Calculated properties

zinc blende AsGa, Ga–N defect pair (Ga_As–N_As), charge 0, spin 1, about Cs symmetry, nucleus: As with 4 Ga at 2.45 to 2.52 Å, 3.91 Å from the atom with the most spin, mean of 2 alike | DD-PBE0 on HSE06 geometries (remark: the ground state is unsure) | quadrupole coupling constant e²qQ/h of ⁷⁵As: 27.6 MHz | N↑ − N↓ in the atom's Voronoi cell: 0.058 electrons